Calculated properties

We ran G0W0@ωB97X-D3(BJ)//ωB97X-D3(BJ) on gaseous PH2(NiPr2) (name: (diisopropylamino)phosphine) and found that its binding energy of occupied level 1, counted from the highest, with levels of like energy grouped is 8.4 eV, its binding energy of occupied level 2, counted from the highest, with levels of like energy grouped is 9.4 eV, its binding energy of occupied level 3, counted from the highest, with levels of like energy grouped is 11.6 eV, its binding energy of occupied level 4, counted from the highest, with levels of like energy grouped is 12.1 eV, its binding energy of occupied level 5, counted from the highest, with levels of like energy grouped is 12.6 eV and its binding energy of occupied level 6, counted from the highest, with levels of like energy grouped is 12.9 eV.
We ran transition-state theory on rev-vdW-DF2//r2SCAN+rVV10 on the reaction H2(g) → H* + H* (dissociative adsorption; H goes to the N rest atom and H to the In adatom) at an adatom and the nearest rest atom (bare In and bare N) on clean InN(000$\bar{1}$)-(2×2) with In adatoms (1.30 nm² cell) (remark: r2SCAN+rVV10 missed its lab check on barriers) and found that its log10 r (r in s⁻¹ per free site), from the gas phase at 1 Torr and 400 °C is 2.3, its log10 r (r in s⁻¹ per free site), from the gas phase at 1 Torr and 550 °C is 2.5 and its log10 r (r in s⁻¹ per free site), from the gas phase at 1 Torr and 700 °C is 2.7.
We ran r2SCAN on an O atom (bonded to 4 In; 3.48 Å from the defect) at an O vacancy holding one H (charge +1; as H on metal; the missing O was bonded to 2 In and 1 Ga; nearest metals In at 1.8 Å, In at 2.2 Å, Ga at 2.8 Å, In at 3.2 Å and In at 3.6 Å) in amorphous In-Ga-Zn oxide (In:Ga:Zn = 10:1:1) (remark: such values missed their lab check; a learned potential made the glass; the sign means little, as η is near 1) and found that its ¹⁷O quadrupolar coupling constant C_Q is 0.84 MHz and its quadrupolar asymmetry parameter η$_{Q}$ is 0.99.
When the reaction As-As + H2 → As-H + H-As of one molecule with one As-As bond in amorphous As2Se3 (at one 2.54 Å bond picked for a low product, with the attacked As bonded to 2 Se and 1 As, and the leaving As to 2 Se and 1 As at angles of 84° and 114° to the bond) is calculated with r2SCAN+rVV10 (remark: not checked against measurements; a learned potential made the glass), the energy of the pre-reaction complex relative to the gas-phase molecule and the bare glass is 0.07 eV.
When WSe$_{2}$ (2H polytype, P63/mmc) containing 6.7×10²⁰ Tc atoms per cm³ on 4.17% of its W lattice sites (bulk layered crystal, periodic array of neutral dopants, at the undoped r2SCAN+rVV10 lattice, site symmetry mm2, no spin-orbit coupling) is calculated with r2SCAN on r2SCAN+rVV10 geometries (remark: not checked against measurements; another form is close in energy, and other methods may prefer it), the calculated average energy above E$_{v}$ of the dopant-induced gap band in the majority-spin channel is 0.74 eV, the calculated in-gap impurity band minimum above the VBM (majority spin) is 0.58 eV, the calculated height of the majority-spin in-gap dopant band top above the VB edge is 0.82 eV, the occupation of the spin-up (majority) impurity band in the bandgap is 100 %, the proportion of the impurity-induced majority-spin gap states residing on technetium is 30 % and the weight on the first coordination shell of Tc of the majority-spin impurity band (IB) within the bandgap is 15 %.
When Ti-site Ta in rutile TiO$_{2}$ (charge 0, spin 1/2, about C2v symmetry, nucleus: Ti with 6 O at 1.86 to 2.03 Å, 2.86 Å from the atom with the most spin, the lower in isotropic coupling's size of 2 such) is calculated with DD-PBE0 on HSE06 geometries (remark: the defect's images may have set the spin's place), the atomic spin population (Voronoi partitioning) is 0.100 electrons.
When a C atom (bonded to 3 H and N; one of 4 alike) of intact adsorbed Hf(NEtMe)4 on hydroxylated m-HfO$_{2}$($\bar{1}$11) surface with terminal OH, bridging OH and H$_{2}$O coverages of 2.3, 2.3 and 2.3 nm⁻² (coverage 0.76 per nm²) is calculated with PBEsol ΔSCF on r2SCAN+rVV10 geometries (remark: its lab check passed, but had no case like this; at best metastable, as a reacted form is lower; a bond of the surface opens), the BE(C 1s) relative to E$_{vac}$ of the surface prior to adsorption (single-line experimental calibration) is 289.88 eV.
When Al-site Be complexed with a N vacancy in wurtzite AlN in P6$_{3}$mc (net spin 0 μB at charge 0 and 1 μB at charge -1) is calculated with r2SCAN (remark: such barriers missed their lab check, and real ones can be far lower), the classical barrier to electron trapping by the defect in charge state 0, from configuration-coordinate curves is 0.04 eV and the non-radiative electron-capture barrier by Marcus theory, starting from charge state 0 is 0.04 eV.
We ran r2SCAN on transport of a substitutional P atom with an accompanying vacancy on the Al sublattice along the Σ3 (111)[1$\bar{1}$0] symmetric tilt grain boundary of CsCl-prototype RhAl (remark: not checked against measurements) and found that its migration energy barrier in the [1$\bar{1}$0] direction is 1.64 eV, its migration energy barrier in the [11$\bar{2}$] direction is 1.64 eV, its lowest activation energy for migration along the boundary minus that in the bulk is -0.80 eV and its migration barrier in the easiest direction minus the bulk's, plus the segregation energy is -2.58 eV.
We ran HSE06 on interstitial-type O defect near the boundary of non-crystalline Al$_{2}$O$_{3}$ on non-crystalline InGa$_{3}$Zn$_{2}$O$_{8}$ (4.4 Å into the amorphous InGa3Zn2O8 from interface 1, bonded to 1 In + 2 O at charge +2, bonded to 1 Ga + 1 In + 1 Zn at charge -2) (remark: one site in one model; a metastable level; the defect moves or rebonds away from this site; its depth differs with its charge; this method missed its lab check; includes rebonding) and found that its vertical CTL (-1 → -2) referenced to the VBM of a-InGa$_{3}$Zn$_{2}$O$_{8}$ is 2.91 eV, its reorganization energy in the final charge state, q = -1 → -2 is 1.66 eV, its vertical CTL (-2 → -1) referenced to the VBM of a-InGa$_{3}$Zn$_{2}$O$_{8}$ is 0.24 eV, its reorganization energy in the final charge state, q = -2 → -1 is 1.00 eV and its ΔQ (-1/-2) is 5.2 amu^½ Å.
We ran RPBE on H diffusion along the Σ17 (410)[001] symmetric tilt grain boundary in fcc Cu (remark: the same calculation in r2SCAN missed its lab check) and found that its E$_{m}$(H_i) along [001] is 0.15 eV and its E$_{m}$(H_i) along [1$\bar{4}$0] is 0.47 eV.
When La-site Ge complexed with La-site Si in hexagonal La$_{2}$O$_{3}$ (charge 0) is calculated with r2SCAN (remark: such values missed their lab check, which had only other elements), the initial-state La 3d core-level binding-energy shift relative to the perfect crystal, averaged over 2 atoms 3.3 Å from the defect center is 0.07 eV and the initial-state La 3d core-level binding-energy shift relative to the perfect crystal, averaged over 2 atoms 4.8 Å from the defect center is 0.09 eV.